{"formula": "MnCu2Zn", "sg": "P4/mmm, #123", "case": "-1% biaxial strain in the (001) plane", "xc": "PBEsol+DMFT", "calculated VBM–CBM gap [eV]": 0.00}
{"formula": "Cu2HgSiS2TeSe", "sg": "P1, #1", "xc": "optPBE-vdW", "calculated VBM–CBM gap [eV]": 0.23}
{"formula": "Ti2FePd9", "sg": "P4/mmm, #123", "case": "+1.5% shear strain between [001] and [100]", "xc": "HSE12s", "calculated VBM–CBM gap [eV]": 0.00}
{"formula": "MgZn4SSe4", "sg": "R3m", "case": "+0.75% biaxial strain in the (10-10) plane", "xc": "HSE06", "calculated VBM–CBM gap [eV]": 2.51}
{"formula": "Cs2PtF6", "sg": "P-3m1, #164", "case": "+0.75% shear strain between [1-100] and [11-20]", "xc": "r2SCAN", "calculated VBM–CBM gap [eV]": 3.12}
{"formula": "Zr2Ti3Ge4", "sg": "P21/c", "case": "at 8 GPa", "xc": "PBEsol", "calculated VBM–CBM gap [eV]": 0.00}
{"formula": "γ-TiCu", "case": "+0.75% shear strain between [110] and [001]", "xc": "HSE12s", "calculated VBM–CBM gap [eV]": 0.00}
{"formula": "Hg2InBi5", "sg": "Cm", "xc": "HSE06", "calculated VBM–CBM gap [eV]": 0.00}